We ran r²SCAN on HSE06 geometries on Sn on In's site next to a vacancy of Ga in InGaZnO4 (P2/m) (Ga and Zn ordered in rows, charge -1, spin 1/2, on the In site with 6 O at a mean 2.19 Å, about C1 symmetry, nucleus: Zn with 4 O at 1.95 to 2.01 Å, 1.98 Å from the atom with the most spin) (remark: the sign means little, as η is near 1) and found that its eQV_zz/h (⁶⁷Zn) is -11.4 MHz.
When GaN(10-10) with one NH2 on each top Ga and one H on each top N, with adsorbed TiCl4 (molecularly adsorbed at 1.01 per nm²) is calculated with r²SCAN+rVV10, the surface deformation energy is 1.10 eV, the adsorbate distortion energy is 1.31 eV, the interaction energy (E_int) of the distorted fragments, adsorbate and surface is -4.31 eV, the adsorption energy contribution from nonlocal vdW correlation is -0.50 eV, the ΔE_ZPE on adsorption is 0.02 eV and the ω_max of the adsorbate (harmonic) is 409 cm-1.